DFT results

| Formula | Symmetry | Theory | Magnetic moment per atom [μ_B/atom] |
|---|---|---|---|
| Y3Al2 | P4/mbm | PBEsol | 0.0 |